Simulation summary

* KMgPO4 (space group P21/c): r²SCAN theoretical band gap 5.38 eV